compound  case  theory  remark  result
MgO  gold at an interstitial site (Au(i))  DD-RSH-CAM  a further charge may be stable; a lower state may be missing; the guest may have taken a host atom's site; this method missed its lab check  lower limit of the stable charge states -1 e
Al(111) with 3.6×10¹⁴ cm⁻² Cl adsorbed on the terrace  etch step *AlCl + *Cl → AlCl2(g) (the Al is an adatom, and takes Cl from the terrace), 1.10 nm² cell  RPBE//r2SCAN+rVV10  not checked against measurements; another form of the site takes a further ligand with no barrier; other bonds change too; the open-shell product is less sure; the saddle may be that of another motion  overall barrier height with desorption, max(Ej − Ei) for state j after state i 1.44 eV
dissociation of gaseous Ni(OH) into Ni and OH  -  B2GP-PLYP-D3(BJ)//ωB97X-D3(BJ)  not checked against measurements; the double hybrid and the other functionals disagree; spin-contaminated; an electronic state is unsure  bond strength (BDE, 0 K) 2.55 eV
clean (110) facet of W  reaction HfCp(NMe2)3 → C11H22HfN3* + H* (by C-H scission; HfCp(NMe2)3 = (cyclopentadienyl)tris(dimethylamido)hafnium) at a full inhibitor layer of HCOOH (bound by HCOOH → CHO2* + ½ H2; 7.4 per nm²), less one molecule per cell,, 1.48 nm² cell, gas at 10 Pa  transition-state theory on rev-vdW-DF2//r2SCAN+rVV10  not checked against measurements; a product has no bond to the surface, and might desorb; assumes that the H is carried off; with estimated vibrations  log10 of the net rate per site in s⁻¹ at 150 °C, for this reaction in the absence of competing ones -8.0; log10 of the net rate per site in s⁻¹ at 250 °C, for this reaction in the absence of competing ones -7.8; log10 of the net rate per site in s⁻¹ at 350 °C, for this reaction in the absence of competing ones -7.7
reaction MoOF3(g) → MoOF2(g) + F(g)  -  PBE0-D3(BJ)//ωB97X-D3(BJ)  not checked against measurements  bond strength (BDE, 0 K) 4.56 eV
gas-phase dissociative ionization e⁻ + (SiMe2OMe)2O → CH3Si(O)(CH3)OSi(CH3)2OCH3 + CH3⁺ + 2 e⁻  parent molecule: 1,3-dimethoxytetramethyldisiloxane  PBE0-D3(BJ)//ωB97X-D3(BJ)  not checked against measurements  thermodynamic threshold energy at 0 K 13.84 eV
AlN  pair made of a substitutional carbon impurity at the nitrogen site and a vacancy on the nitrogen sublattice (C(N)–V(N)), in its lowest form at each charge  HSE06  not checked against measurements  relaxation volume in charge state +1 with the Fermi level at the valence band maximum 6.2 Å3; relaxation volume in charge state +1 with the Fermi level at the conduction band minimum 13.2 Å3; formation energy shift per percent of tensile biaxial (001) strain, q = +1, at EF = EV -95 meV/%; lowest slope of formation energy vs. tensile strain among defect orientations, uniaxial stress along [100], charge +1, Fermi level at the valence band maximum -38 meV/%; strain coefficient of the formation energy (tension positive) for uniaxial loading along [100] with free lateral relaxation, most positive over orientations, charge +1, Fermi level at EV -25 meV/%
uncovered (0001) face of ruthenium  Ti atom (bonded to 4 Br, and to 4 Ru of the surface) of intact adsorbed TiBr4, coverage 0.99 per nm²  r2SCAN ΔSCF on r2SCAN+rVV10 geometries  not checked against measurements; partly dissociated, with a bond stretched by over 18%; less sure for a transition metal in a compound  shift in Ti 2p3/2 core ionisation energy (binding energy plus adsorbate-free surface work function) relative to titanium attached to 4 Br in TiBr4 gas -4.67 eV; initial-state (IS) shift of the Ti 2p3/2 core-electron binding energy from that of Ti attached to 4 Br in gaseous TiBr4, corrected by adding the adsorbate-free surface's work function -1.52 eV; core-hole relaxation component of the titanium 2p3/2 binding energy shift relative to Ti bonded to 4 Br in an isolated TiBr4 molecule, vacuum-aligned by adding the work function of the adsorbate-free slab -3.15 eV